Computed values

monoclinic GeSi7C7Sn (space group Cm), neutral antisite germanium on the silicon sublattice (Ge_Si) (site 5 of 7), 48-site supercell, all Δμ = 0 relative to the elemental phases
functional: PBEsol
formation energy: 1.09 eV

cubic Pt6ZnSb (space group Fm-3m), neutral vacant zinc site (Va_Zn), 32-site supercell, all Δμ = 0 relative to the elemental phases
functional: PBEsol
remark: doubtful
formation energy: 2.15 eV

monoclinic Zn7S6Se (space group Cm), neutral vacant zinc site (Va_Zn) (site 3 of 7), 28-site supercell, all Δμ = 0 relative to the elemental phases
functional: PET-OMAD-S (machine-learned potential)
formation energy: 4.12 eV

hexagonal BaPtCu (space group P-6m2), neutral antisite platinum on the copper sublattice (Pt_Cu), 24-site supercell, all Δμ = 0 relative to the elemental phases
functional: PET-OMAD-S (machine-learned potential)
formation energy: -0.55 eV

triclinic RbCrI3 (space group P-1), neutral vacant chromium site (Va_Cr) (site 2 of 2), 30-site supercell, all Δμ = 0 relative to the elemental phases
functional: PBEsol
formation energy: -1.00 eV

orthorhombic Ga5AlN6 (space group C222), neutral vacant gallium site (Va_Ga) (site 1 of 3), 24-site supercell, all Δμ = 0 relative to the elemental phases
functional: SevenNet-0 (machine-learned potential)
remark: doubtful: the cell, or its vacuum, may be too small for this result
formation energy: 6.53 eV

orthorhombic Ta6W5Mo (space group Immm), neutral vacant tantalum site (Va_Ta) (next to 1 Mo and 7 W), 24-site supercell, all Δμ = 0 relative to the elemental phases
functional: PET-OMAD-S (machine-learned potential)
remark: doubtful: the cell isn't fully relaxed
formation energy: 4.76 eV

hexagonal Y4SnN2S (space group P-6m2), neutral vacant yttrium site (Va_Y) (site 1 of 2), 32-site supercell, all Δμ = 0 relative to the elemental phases
functional: HSE06
remark: doubtful: it includes the strain energy of another functional's geometry
formation energy: 2.97 eV

Rb2NaLiTe2 (space group P-4m2), neutral Te vacancy, 24-atom cell, from the pure elements
functional: HSE06
remark: doubtful: it includes the strain energy of another functional's geometry
formation energy: 4.06 eV

GeTe, neutral antisite germanium on the tellurium sublattice (Ge_Te) in a sheet, germanium-rich, 36 atoms/cell
functional: HSE06
remark: doubtful: it includes the strain energy of another functional's geometry
formation energy: 1.44 eV

tetragonal VW4O12 (space group I4/mmm), neutral vacant tungsten site (Va_W), 34-site supercell, all Δμ = 0 relative to the elemental phases
functional: r2SCAN
formation energy: 2.45 eV

tetragonal MgNiIn5 (space group P4/mmm), neutral vacant magnesium site (Va_Mg), 28-site supercell, all Δμ = 0 relative to the elemental phases
functional: PET-OMat-S (machine-learned potential)
formation energy: 0.14 eV

rhombohedral GaAl7As4Sb4 (space group R3m), neutral antisite gallium on the aluminum sublattice (Ga_Al) (site 3 of 7), 48-site supercell, all Δμ = 0 relative to the elemental phases
functional: r2SCAN
formation energy: 0.14 eV

Ga6Al2As3Sb5 (space group Pm), neutral As vacancy (site 3 of 3), 32-atom cell, from the pure elements
functional: PBEsol
formation energy: 3.14 eV

V2Ru5Ir (space group Amm2), neutral Ru-on-V antisite (site 2 of 2), 32-atom cell, from the pure elements
functional: r2SCAN
formation energy: 0.42 eV

tetragonal MgCu2SnTe4 (space group P-42m), neutral vacant copper site (Va_Cu), 32-site supercell, all Δμ = 0 relative to the elemental phases
functional: HSE06
remark: doubtful: it includes the strain energy of another functional's geometry
formation energy: 1.19 eV